Simulation summary

clean Mo(110) vs. amorphous Al2O3 with 7.2 OH/nm², initial uptake of GaCl3 with no inhibitor, precursor at 10 Pa | transition-state theory on rev-vdW-DF2//r2SCAN+rVV10 (no better than guessing on published processes) (remark: this method missed its lab check on sticking probabilities; first steps on ideal surfaces, not a film's selectivity; one patch of a glass that a learned potential made; the slab has a lower form; this approach missed its lab check on selectivity; uptake on Al2O3 may be too high; uptake on Mo(110) may be too high) | log10 of the uptake rate ratio of Mo(110) to Al2O3 at 250 °C: 0.2 | log10 of the uptake rate ratio of Mo(110) to Al2O3 at 350 °C: 0.6